1. F2MnSr2Te2 [P-4m2, tetragonal]: r²SCAN modulus of rigidity (G) 24.4 GPa, Young modulus 62.6 GPa, lateral contraction ratio ν 0.28, density 5.05 g/cm³, incompressibility K 47.1 GPa, A^U 0.43
2. PtSi2Zr [Cmcm, orthorhombic]: r²SCAN modulus of rigidity (G) 78.6 GPa, Young modulus 204 GPa, lateral contraction ratio ν 0.30, density 8.66 g/cm³, incompressibility K 167 GPa, A^U 0.18
3. Ni2PRh [Cmcm, orthorhombic]: r²SCAN modulus of rigidity (G) 75.7 GPa, Young modulus 205 GPa, lateral contraction ratio ν 0.35, density 9.06 g/cm³, incompressibility K 234 GPa, A^U 0.36
4. AlCFe2Mn [C2/m, monoclinic]: r²SCAN modulus of rigidity (G) 97.8 GPa, Young modulus 240 GPa, lateral contraction ratio ν 0.23, density 5.92 g/cm³, incompressibility K 146 GPa, A^U 0.36
5. BiGa2Sr [P21/m, monoclinic]: r²SCAN+rVV10 modulus of rigidity (G) 17.3 GPa, Young modulus 45.3 GPa, lateral contraction ratio ν 0.31, density 6.84 g/cm³, incompressibility K 37.9 GPa, A^U 0.62
6. Ca2O6PtRh [C2/m, monoclinic]: r²SCAN modulus of rigidity (G) 79.1 GPa, Young modulus 206 GPa, lateral contraction ratio ν 0.30, density 7.00 g/cm³, incompressibility K 171 GPa, A^U 0.62
7. Al4MnPt2 [R-3m, rhombohedral]: r²SCAN modulus of rigidity (G) 73.2 GPa, Young modulus 189 GPa, lateral contraction ratio ν 0.29, density 8.53 g/cm³, incompressibility K 150 GPa, A^U 0.59
8. AlCu2Hf2InNi2 [P-4m2, tetragonal]: r²SCAN modulus of rigidity (G) 62.9 GPa, Young modulus 166 GPa, lateral contraction ratio ν 0.32, density 10.4 g/cm³, incompressibility K 155 GPa, A^U 0.78
9. Cu5Sc5O13 [P1]: r²SCAN modulus of rigidity (G) 62.7 GPa, Young modulus 165 GPa, lateral contraction ratio ν 0.32, density 4.69 g/cm³, incompressibility K 147 GPa, A^U 0.43
10. Li4UO5 [I4/m]: r²SCAN modulus of rigidity (G) 55.5 GPa, Young modulus 137 GPa, lateral contraction ratio ν 0.24, density 5.78 g/cm³, incompressibility K 86.5 GPa, A^U 0.69
11. ScZnZr2 [I4/mmm, tetragonal]: r²SCAN modulus of rigidity (G) 46.0 GPa, Young modulus 117 GPa, lateral contraction ratio ν 0.27, density 5.79 g/cm³, incompressibility K 86.8 GPa, A^U 0.72
12. Ag2FO3P [C2/c, monoclinic]: r²SCAN modulus of rigidity (G) 9.7 GPa, Young modulus 27.5 GPa, lateral contraction ratio ν 0.42, density 5.54 g/cm³, incompressibility K 53.9 GPa, A^U 1.1
13. Br5Hg2I4Tl5 [I4/mcm, tetragonal]: r²SCAN+rVV10 modulus of rigidity (G) 7.8 GPa, Young modulus 20.9 GPa, lateral contraction ratio ν 0.33, density 7.02 g/cm³, incompressibility K 20.7 GPa, A^U 0.01
14. Al2CNZr4 [P-3m1, trigonal]: r²SCAN modulus of rigidity (G) 98.1 GPa, Young modulus 238 GPa, lateral contraction ratio ν 0.22, density 5.47 g/cm³, incompressibility K 139 GPa, A^U 0.10
15. Al3Fe7 [C2/m, monoclinic]: r²SCAN modulus of rigidity (G) 58.4 GPa, Young modulus 155 GPa, lateral contraction ratio ν 0.33, density 6.36 g/cm³, incompressibility K 150 GPa, A^U 5.4
16. PtRu [R-3m, rhombohedral]: r²SCAN modulus of rigidity (G) 128 GPa, Young modulus 335 GPa, lateral contraction ratio ν 0.31, density 17 g/cm³, incompressibility K 289 GPa, A^U 0.81
17. TaW2 [Fmmm, orthorhombic]: r²SCAN modulus of rigidity (G) 111 GPa, Young modulus 295 GPa, lateral contraction ratio ν 0.32, density 18.4 g/cm³, incompressibility K 278 GPa, A^U 0.17
18. Ag2AlBaF8 [P-1, triclinic]: r²SCAN modulus of rigidity (G) 19.2 GPa, Young modulus 50.9 GPa, lateral contraction ratio ν 0.33, density 5.48 g/cm³, incompressibility K 41.3 GPa, A^U 3.3
19. BaPtSn [C2/m]: r²SCAN modulus of rigidity (G) 19.6 GPa, Young modulus 49.8 GPa, lateral contraction ratio ν 0.27, density 8.51 g/cm³, incompressibility K 30.9 GPa, A^U 2.6
20. CaGaO6Te [P-31c, trigonal]: r²SCAN modulus of rigidity (G) 41.6 GPa, Young modulus 110 GPa, lateral contraction ratio ν 0.33, density 4.83 g/cm³, incompressibility K 96.2 GPa, A^U 0.84
21. Pd3PtZr4 [Pm, monoclinic]: r²SCAN modulus of rigidity (G) 36.1 GPa, Young modulus 100 GPa, lateral contraction ratio ν 0.39, density 9.59 g/cm³, incompressibility K 149 GPa, A^U 1.5
22. As2BaZr [R-3m, rhombohedral]: r²SCAN+rVV10 modulus of rigidity (G) 42.5 GPa, Young modulus 106 GPa, lateral contraction ratio ν 0.25, density 5.89 g/cm³, incompressibility K 69.5 GPa, A^U 1.3
23. CoGe2MgO6 [P-1, triclinic]: r²SCAN+U modulus of rigidity (G) 66.1 GPa, Young modulus 170 GPa, lateral contraction ratio ν 0.29, density 4.91 g/cm³, incompressibility K 129 GPa, A^U 0.42
24. In5ScTi4 [P4/mmm, tetragonal]: r²SCAN modulus of rigidity (G) 59.1 GPa, Young modulus 146 GPa, lateral contraction ratio ν 0.24, density 6.82 g/cm³, incompressibility K 92.3 GPa, A^U 0.35